compound & space group & theory & shear modulus [GPa] & Young's modulus [GPa] \\
\hline
Sn(SeO₄)₂ & P3̄ & r²SCAN+rVV10 & 27 & 66 \\